[LAK ΔSCF on r²SCAN geometries] a-InGaZnO4 (cooling rate 3 K/ps), Zn atom (neighbours O at 1.89, 1.93, 2.09 and 2.23 Å; nearest metal Zn at 2.91 Å; 2.14 Å from the defect) at an O vacancy (charge +2; the missing O was bonded to 1 In, 1 Ga and 2 Zn; nearest metals Zn at 2.1 Å, Zn at 2.2 Å, Ga at 2.2 Å, In at 2.3 Å and Ga at 2.9 Å) (remark: not checked against measurements; a learned potential made the glass; without the cell's charged background, about 0.2 eV higher per unit of positive charge): Zn 2p XPS binding energy shift vs. the mean over Zn atoms in the defect-free film = 0.50 eV
[HSE06 ΔSCF on r²SCAN geometries] a-In–Ga–Zn–O with cation ratio In:Ga:Zn = 3:1:1, Zn atom (neighbours O at 2.04, 2.08, 2.11 and 2.13 Å; H at 1.67 Å; nearest metal Zn at 2.92 Å; 1.67 Å from the defect) at interstitial H (charge -1; as H on metal; nearest metals Zn at 1.7 Å, In at 1.9 Å, In at 3.0 Å, In at 3.3 Å and Ga at 3.4 Å) (remark: not checked against measurements; a learned potential made the glass; usually not the lowest form at this charge; without the cell's charged background, about 0.2 eV higher per unit of positive charge): Zn 2p XPS binding energy shift vs. the mean over Zn atoms in the defect-free film = 0.36 eV
[r²SCAN ΔSCF] a-In–Ga–Zn–O with cation ratio In:Ga:Zn = 1:1:4, Zn atom (neighbours O at 1.84, 1.88 and 1.90 Å; nearest metal Zn at 2.79 Å; 2.88 Å from the defect) at interstitial H (charge +1; as a hydroxyl; nearest metals Zn at 2.3 Å, Ga at 2.5 Å, Zn at 2.5 Å, In at 2.6 Å and Zn at 2.9 Å) (remark: not checked against measurements; a learned potential made the glass; includes a lasting rearrangement of the glass; without the cell's charged background, about 0.2 eV higher per unit of positive charge): Zn 2p XPS binding energy shift vs. the mean over Zn atoms in the defect-free film = 0.84 eV
[LAK ΔSCF on r²SCAN geometries] a-In–Ga–Zn–O with cation ratio In:Ga:Zn = 1:3:2, metal atom (of those within 4 Å) whose 1s level changes most at an O vacancy (charge +2) (remark: not checked against measurements; a learned potential made the glass; without the cell's charged background, about 0.2 eV higher per unit of positive charge; most sites include a lasting rearrangement of the glass): Zn 2p ⟨ΔEb⟩ over 9 Zn sites (zero at the mean Zn binding energy of the film without defects) = 0.28 eV, lowest Zn 2p binding energy shift among 9 Zn sites with respect to the Zn average in the defect-free film = -0.62 eV, Zn 2p core-level binding energy shift relative to the Zn average in the defect-free film (maximum over 9 sites where the atom is Zn) = 1.25 eV, site-averaged Zn 2p CLS in 3-fold oxygen coordination (3 sites, site BE minus mean Zn BE in the defect-free film) = 0.80 eV, site-averaged Zn 2p CLS in 4-fold oxygen coordination (4 sites, site BE minus mean Zn BE in the defect-free film) = -0.16 eV
[r²SCAN ΔSCF] a-In–Ga–Zn–O with cation ratio In:Ga:Zn = 2:1:1, Zn atom (neighbours O at 1.93, 1.94, 1.95 and 1.99 Å; nearest metal Zn at 2.73 Å), defect-free quenched configuration #1 (remark: not checked against measurements; a learned potential made the glass): Zn 2p XPS binding energy shift vs. the mean over Zn atoms in the defect-free film = -0.35 eV
[r²SCAN ΔSCF] a-In–Ga–Zn–O with cation ratio In:Ga:Zn = 1:1:2, Zn atom (neighbours O at 1.90, 1.96 and 2.00 Å; H at 1.64 Å; nearest metal Zn at 2.70 Å; 1.64 Å from the defect) at an O vacancy holding one H (charge -1; as H on metal; the missing O was bonded to 1 In, 1 Ga and 2 Zn; nearest metals In at 1.7 Å, In at 2.1 Å, Zn at 2.2 Å, Ga at 2.7 Å and Zn at 3.2 Å) (remark: not checked against measurements; a learned potential made the glass; metals trap two of the electrons, and in HSE06 such forms are almost never as stable as charge +1; includes a lasting rearrangement of the glass; without the cell's charged background, about 0.2 eV higher per unit of positive charge): Zn 2p XPS binding energy shift vs. the mean over Zn atoms in the defect-free film = -0.21 eV
[r²SCAN ΔSCF] zincite (OZn), Hf_Zn defect, charge +2, atom: Zn with 4 O at 1.93 to 2.09 Å, 3.3 Å from the defect (remark: such values missed their lab check, which had only other elements): EB(Zn 2p) − EB(Zn 2p, perfect crystal) = 1.04 eV, initial-state contribution to the Zn 2p core-level shift relative to the perfect crystal = 1.07 eV, final-state contribution to the Zn 2p core-level shift relative to the perfect crystal = -0.03 eV
[HSE06 ΔSCF on r²SCAN geometries] a-In–Ga–Zn–O with cation ratio In:Ga:Zn = 5:1:6, Zn atom (with a share of the trapped electrons; neighbours O at 1.98, 1.98 and 1.99 Å; nearest metal In at 2.61 Å; 4.49 Å from the defect) at an O vacancy holding one H (charge -1; as H on metal; the missing O was bonded to 1 In, 1 Ga and 1 Zn; nearest metals Ga at 1.6 Å, In at 2.2 Å, Zn at 2.9 Å, In at 3.3 Å and In at 3.5 Å) (remark: not checked against measurements; a learned potential made the glass; it may ionize in a larger cell; metals trap two of the electrons, and in HSE06 such forms are almost never as stable as charge +1; without the cell's charged background, about 0.2 eV higher per unit of positive charge): Zn 2p XPS binding energy shift vs. the mean over Zn atoms in the defect-free film = -0.56 eV
[r²SCAN ΔSCF on HSE06 geometries] all-amorphous Al2O3-on-In3GaZn2O8 stack, Zn atom (bonded to 4 O at 1.93 to 2.01 Å; 7.3 Å into the amorphous In3GaZn2O8 from the interface) in a stack (remark: atoms' shifts narrowly missed their lab check; one small model of the interface): Zn 2p CLS vs. mean BE inside a-In3GaZn2O8 = -0.10 eV
[LAK ΔSCF on r²SCAN geometries] a-In–Ga–Zn–O with cation ratio In:Ga:Zn = 2:2:1, Zn atom (neighbours O at 1.88, 1.94, 2.01 and 2.03 Å; nearest metal In at 2.92 Å; 2.66 Å from the defect) at interstitial H (charge +1; as a hydroxyl; nearest metals Ga at 2.3 Å, Ga at 2.4 Å, Ga at 2.6 Å, Zn at 2.7 Å and In at 2.7 Å) (remark: not checked against measurements; a learned potential made the glass; without the cell's charged background, about 0.2 eV higher per unit of positive charge): Zn 2p XPS binding energy shift vs. the mean over Zn atoms in the defect-free film = -0.30 eV
[LAK ΔSCF on r²SCAN geometries] a-In–Ga–Zn–O with cation ratio In:Ga:Zn = 1:3:6, Zn atom (with a share of the trapped electrons; neighbours O at 2.00, 2.11 and 2.21 Å; nearest metal Zn at 2.50 Å; 1.53 Å from the defect) at an O vacancy (charge 0; the missing O was bonded to 1 Ga and 3 Zn; nearest metals Zn at 1.5 Å, Zn at 1.6 Å, Zn at 1.9 Å, Ga at 2.6 Å and Zn at 3.1 Å) (remark: not checked against measurements; a learned potential made the glass; includes a lasting rearrangement of the glass): Zn 2p XPS binding energy shift vs. the mean over Zn atoms in the defect-free film = 0.30 eV
[HSE06 ΔSCF on r²SCAN geometries] non-crystalline Ga-Zn oxide of metal composition Ga:Zn = 1:5, Zn atom (neighbours O at 1.91, 1.91 and 1.95 Å; nearest metal Zn at 2.82 Å; 2.28 Å from the defect) at an O vacancy (charge +2; the missing O was bonded to 1 Ga and 2 Zn; nearest metals Zn at 2.3 Å, Zn at 2.6 Å, Zn at 2.7 Å, Zn at 2.7 Å and Ga at 3.1 Å) (remark: not checked against measurements; a learned potential made the glass; includes a lasting rearrangement of the glass; without the cell's charged background, about 0.2 eV higher per unit of positive charge): Zn 2p XPS binding energy shift vs. the mean over Zn atoms in the defect-free film = 0.53 eV
[HSE06 ΔSCF on r²SCAN geometries] non-crystalline In-Zn oxide of metal composition In:Zn = 1:5, Zn atom (with a share of the trapped electrons; neighbours O at 1.93, 2.01 and 2.13 Å; nearest metal Zn at 2.66 Å; 1.6 Å from the defect) at an O vacancy (charge 0; the missing O was bonded to 1 In and 3 Zn; nearest metals Zn at 1.6 Å, Zn at 1.7 Å, In at 2.2 Å, Zn at 2.6 Å and Zn at 3.1 Å) (remark: not checked against measurements; a learned potential made the glass): Zn 2p XPS binding energy shift vs. the mean over Zn atoms in the defect-free film = 0.00 eV
[HSE06 ΔSCF on r²SCAN geometries] a-In–Ga–Zn–O with cation ratio In:Ga:Zn = 5:1:3, Zn atom (neighbours O at 1.88, 1.97, 1.98 and 2.17 Å; nearest metal In at 2.90 Å; 3.97 Å from the defect) at interstitial H (charge +1; as a hydroxyl; nearest metals In at 2.5 Å, In at 2.5 Å, In at 3.0 Å, In at 3.0 Å and In at 3.0 Å) (remark: not checked against measurements; a learned potential made the glass; without the cell's charged background, about 0.2 eV higher per unit of positive charge): Zn 2p XPS binding energy shift vs. the mean over Zn atoms in the defect-free film = 0.20 eV
[HSE06 ΔSCF on r²SCAN geometries] non-crystalline In-Zn oxide of metal composition In:Zn = 1:3, Zn atom (with a share of the trapped electrons; neighbours O at 1.95, 1.98 and 2.10 Å; nearest metal Zn at 2.51 Å; 1.63 Å from the defect) at an O vacancy (charge 0; the missing O was bonded to 2 In and 2 Zn; nearest metals Zn at 1.6 Å, In at 2.0 Å, Zn at 2.2 Å, In at 2.6 Å and Zn at 2.7 Å) (remark: not checked against measurements; a learned potential made the glass; it may ionize in a larger cell): Zn 2p XPS binding energy shift vs. the mean over Zn atoms in the defect-free film = -0.26 eV
[r²SCAN ΔSCF] amorphous Ga-Zn oxide (Ga:Zn = 2:1), Zn atom (neighbours O at 1.96, 2.00, 2.06, 2.11 and 2.17 Å; nearest metal Ga at 2.75 Å; 3.37 Å from the defect) at an O vacancy (charge +2; the missing O was bonded to 3 Ga; nearest metals Ga at 2.4 Å, Ga at 2.5 Å, Ga at 2.6 Å, Ga at 2.8 Å and Zn at 3.0 Å) (remark: not checked against measurements; a learned potential made the glass; includes a lasting rearrangement of the glass; without the cell's charged background, about 0.2 eV higher per unit of positive charge): Zn 2p XPS binding energy shift vs. the mean over Zn atoms in the defect-free film = -0.42 eV
[LAK ΔSCF on r²SCAN geometries] amorphous In-Ga-Zn oxide (In:Ga:Zn = 3:2:1), Zn atom (neighbours O at 1.88, 1.95, 2.01 and 2.28 Å; nearest metal Ga at 2.87 Å; 2.53 Å from the defect) at an O vacancy (charge +2; the missing O was bonded to 2 In, 1 Ga and 1 Zn; nearest metals Zn at 2.5 Å, In at 2.8 Å, Ga at 2.8 Å, In at 3.3 Å and In at 3.5 Å) (remark: not checked against measurements; a learned potential made the glass; includes a lasting rearrangement of the glass; without the cell's charged background, about 0.2 eV higher per unit of positive charge): Zn 2p XPS binding energy shift vs. the mean over Zn atoms in the defect-free film = 0.82 eV
[HSE06 ΔSCF on r²SCAN geometries] amorphous Ga-Zn oxide (Ga:Zn = 1:2), Zn atom (neighbours O at 1.93, 2.00 and 2.01 Å; H at 1.65 Å; nearest metal Zn at 2.66 Å; 1.65 Å from the defect) at an O vacancy holding one H (charge -1; as H on metal; the missing O was bonded to 2 Ga and 1 Zn; nearest metals Ga at 1.6 Å, Ga at 1.7 Å, Zn at 2.1 Å, Zn at 2.6 Å and Zn at 3.5 Å) (remark: not checked against measurements; a learned potential made the glass; metals trap two of the electrons, and in HSE06 such forms are almost never as stable as charge +1; without the cell's charged background, about 0.2 eV higher per unit of positive charge): Zn 2p XPS binding energy shift vs. the mean over Zn atoms in the defect-free film = -0.30 eV
[HSE06 ΔSCF on r²SCAN geometries] a-In–Ga–Zn–O with cation ratio In:Ga:Zn = 2:1:2, Zn atom (neighbours O at 1.94, 1.99 and 2.05 Å; H at 1.59 Å; nearest metal Zn at 3.02 Å; 1.59 Å from the defect) at interstitial H (charge -1; as H on metal; nearest metals Zn at 1.6 Å, Zn at 1.7 Å, Ga at 2.8 Å, Zn at 3.3 Å and Ga at 3.3 Å) (remark: not checked against measurements; a learned potential made the glass; usually not the lowest form at this charge; without the cell's charged background, about 0.2 eV higher per unit of positive charge): Zn 2p XPS binding energy shift vs. the mean over Zn atoms in the defect-free film = 0.15 eV
[LAK ΔSCF on r²SCAN geometries] a-In–Ga–Zn–O with cation ratio In:Ga:Zn = 1:2:1, Zn atom (neighbours O at 1.93, 1.94, 1.95 and 2.03 Å; nearest metal Ga at 3.10 Å), defect-free quenched configuration #3 (remark: not checked against measurements; a learned potential made the glass): Zn 2p XPS binding energy shift vs. the mean over Zn atoms in the defect-free film = -0.42 eV
[PBEsol ΔSCF on r²SCAN geometries] α-Al2O3 (R-3c), Zn on Al's site next to interstitial H, charge 0, atom: Zn with 6 O at 1.85 to 2.40 Å, part of the defect (remark: such values missed their lab check, which had only other elements): Zn 2p core-level shift with respect to Zn_Al in the -1 charge state = 0.87 eV
[r²SCAN ΔSCF on HSE06 geometries] model 2 of the amorphous SiO2/amorphous InGaZnO4 heterostructure, Zn atom (bonded to 4 O at 1.97 to 2.06 Å; 2.5 Å from the defect's centre; 2.1 Å into the amorphous InGaZnO4 from the interface) at interstitial H (charge +1; 0.1 Å into the amorphous InGaZnO4 from the interface) in a stack (remark: atoms' shifts narrowly missed their lab check; one small model of the interface): Zn 2p core-electron binding energy shift (ΔCEBE), zeroed at the interior average of the amorphous InGaZnO4 film without the defect = 1.39 eV
[HSE06 ΔSCF] all-amorphous HfO2-on-InGa3Zn2O8 stack, Zn atom (bonded to 4 O at 1.88 to 2.13 Å; 2.2 Å from the defect's centre; 4.3 Å into the amorphous InGa3Zn2O8 from the interface) at an O vacancy (charge +2; 2.5 Å into the amorphous InGa3Zn2O8 from the interface) in a stack (remark: atoms' shifts narrowly missed their lab check; one small model of the interface; includes a wider rearrangement of the stack): Zn 2p core-electron binding energy shift (ΔCEBE), zeroed at the interior average of the amorphous InGa3Zn2O8 film without the defect = 1.09 eV
[r²SCAN ΔSCF] a-In–Ga–Zn–O with cation ratio In:Ga:Zn = 4:2:3, Zn atom (neighbours O at 1.85, 1.87 and 1.91 Å; nearest metal In at 3.01 Å; 2.28 Å from the defect) at an O vacancy (charge +2; the missing O was bonded to 1 In, 1 Ga and 2 Zn; nearest metals Zn at 2.3 Å, Zn at 2.3 Å, Ga at 2.9 Å, Ga at 3.2 Å and In at 3.7 Å) (remark: not checked against measurements; a learned potential made the glass; includes a lasting rearrangement of the glass; without the cell's charged background, about 0.2 eV higher per unit of positive charge): Zn 2p XPS binding energy shift vs. the mean over Zn atoms in the defect-free film = 0.68 eV